First-principles data

When ZrPt₂SSe₅ [P3m1, trigonal] is calculated with HSE06+D3(BJ), the density of states within about 0.2 eV of the Fermi energy is 0.097 states/eV per atom, the isotropic shear modulus μ (Hill approximation) is 43.81 GPa, the VRH-averaged elastic modulus E is 105.6 GPa, the elastic constant C11 is 182.5 GPa, the elastic constant C12 is 47.94 GPa and the elastic constant C13 is 27.30 GPa.
When LaCu₄Pd [F4̄3m, cubic] (keeping the LaPt₄Pd lattice) is calculated with TM, the density of states within about 0.2 eV of the Fermi energy is 0.719 states/eV per atom.
We ran rVV10 on Sn₂WS₅Se [P3m1, trigonal] and found that its density of states within about 0.2 eV of the Fermi energy is 0.246 states/eV per atom, its isotropic shear modulus μ (Hill approximation) is 23.26 GPa, its VRH-averaged elastic modulus E is 58.64 GPa, its elastic constant C11 is 128.2 GPa, its elastic constant C12 is 35.49 GPa and its elastic constant C13 is 15.94 GPa.
When TiPt₂ [I4/mmm, tetragonal] is calculated with DFT (PBEsol), the density of states within about 0.2 eV of the Fermi energy is 0.761 states/eV per atom, the mean Fermi speed is 2.909 10⁵ m/s, the intraband plasma frequency ωp (isotropic average) is 4.598 eV, the intraband plasma energy for polarisation parallel to the basal plane is 5.167 eV, the intraband plasma energy for polarisation parallel to the c axis is 3.166 eV and the (ρλ)_avg over directions is 11.11 10⁻¹⁶ Ω m².
When ScCu₄In [F4̄3m, cubic] (+1.6% uniaxial strain parallel to [001]) is calculated with r2SCAN meta-GGA, the density of states within about 0.2 eV of the Fermi energy is 0.098 states/eV per atom, the strain energy per atom is 1.648 meV atom⁻¹ and the σ (uniaxial, tension positive) is 2.294 GPa.
We ran DFT (PBEsol) on SnSi₃ [Pmma, orthorhombic] (-3% strain along [001], no Poisson relaxation) and found that its density of states within about 0.2 eV of the Fermi energy is 0.139 states/eV per atom, its strain energy per atom is 7.823 meV atom⁻¹ and its σ (uniaxial, tension positive) is -3.579 GPa.
When YZn₄Ag [F4̄3m, cubic] is calculated with DFT-LDA, the density of states within about 0.2 eV of the Fermi energy is 0.551 states/eV per atom.
We ran DFT (PBEsol) on SnS [I4₁md, tetragonal] and found that its density of states within about 0.2 eV of the Fermi energy is 0.357 states/eV per atom and its mean Fermi speed is 3.817 10⁵ m/s.
We ran v2-sregTM on LaNi₂P₂ [I4/mmm, tetragonal] (+2% (001) biaxial strain, out-of-plane dimension fixed) and found that its density of states within about 0.2 eV of the Fermi energy is 0.442 states/eV per atom.
We ran r2SCAN meta-GGA on CrB-type VB (-1.2% (100) biaxial strain) and found that its density of states within about 0.2 eV of the Fermi energy is 0.280 states/eV per atom, its mean Fermi speed is 4.179 10⁵ m/s, its strain energy per atom is 5.504 meV atom⁻¹ and its direction-averaged in-plane stress σip (positive for tension) is -8.340 GPa.
When Ru₂CoAl₃ [P4/mmm, tetragonal] is calculated with DFT (PBEsol), the density of states within about 0.2 eV of the Fermi energy is 0.675 states/eV per atom, the isotropic shear modulus μ (Hill approximation) is 115.8 GPa, the VRH-averaged elastic modulus E is 293.2 GPa, the elastic constant C11 is 325.1 GPa, the elastic constant C12 is 145.7 GPa and the elastic constant C13 is 149.2 GPa.
When Ti₃Mn [Immm, orthorhombic] is calculated with r2SCAN+rVV10, the density of states within about 0.2 eV of the Fermi energy is 0.712 states/eV per atom and the mean Fermi speed is 3.086 10⁵ m/s.
When Ta2SiGe3 [C2] is calculated with vdW-DF3-opt2, the density of states within about 0.2 eV of the Fermi energy is 0.309 states/eV per atom.
We ran WC on HfMo₂N₂ [Immm, orthorhombic] and found that its density of states within about 0.2 eV of the Fermi energy is 0.466 states/eV per atom.
When Zr₂Te [P3̄m1, trigonal] is calculated with vdW-DF-cx, the density of states within about 0.2 eV of the Fermi energy is 0.439 states/eV per atom and the mean Fermi speed is 2.122 10⁵ m/s.
When V₂NiSi [P4/mmm, tetragonal] is calculated with rev-vdW-DF2, the density of states within about 0.2 eV of the Fermi energy is 0.893 states/eV per atom and the mean Fermi speed is 2.858 10⁵ m/s.
We ran r2SCAN meta-GGA on V₃Rh₂Pt [P4/mmm, tetragonal] and found that its density of states within about 0.2 eV of the Fermi energy is 0.983 states/eV per atom, its intraband plasma frequency ωp (isotropic average) is 6.228 eV, its intraband plasma energy for polarisation parallel to the basal plane is 6.479 eV, its (ρλ)_avg over directions is 6.067 10⁻¹⁶ Ω m², its basal-plane ρλ is 5.390 10⁻¹⁶ Ω m² and its ρλ figure of merit for c-axis transport is 8.102 10⁻¹⁶ Ω m².
We ran HISS on Pt₆AuAs [Fm3̄m, cubic] (keeping the Pt₆AuSb lattice) and found that its density of states within about 0.2 eV of the Fermi energy is 0.628 states/eV per atom.
When LaY₃Sb₂Se₂ [Pm, monoclinic] is calculated with HSE06 hybrid DFT, the density of states within about 0.2 eV of the Fermi energy is 0.326 states/eV per atom.
We ran HSE06 hybrid DFT on Na₂MgSbH [P4/mmm, tetragonal] and found that its density of states within about 0.2 eV of the Fermi energy is 0.096 states/eV per atom.
When La₃Zn₂Ga [P4/mmm, tetragonal] (-1.5% (100) biaxial strain) is calculated with rMS-RPBEl, the density of states within about 0.2 eV of the Fermi energy is 1.066 states/eV per atom.
We ran optB88-vdW on RhPt [Pm3̄m, cubic] and found that its density of states within about 0.2 eV of the Fermi energy is 1.698 states/eV per atom and its mean Fermi speed is 3.267 10⁵ m/s.
We ran DFT (PBEsol) on Ba₂Sb [Fm3̄m, cubic] and found that its density of states within about 0.2 eV of the Fermi energy is 0.907 states/eV per atom, its mean Fermi speed is 3.156 10⁵ m/s, its isotropic shear modulus μ (Hill approximation) is 8.69 GPa, its VRH-averaged elastic modulus E is 23.52 GPa, its elastic constant C11 is 45.21 GPa and its elastic constant C12 is 17.44 GPa.
We ran optB88-vdW on SrLaGa₂ [Amm2, orthorhombic] and found that its density of states within about 0.2 eV of the Fermi energy is 0.994 states/eV per atom and its mean Fermi speed is 2.320 10⁵ m/s.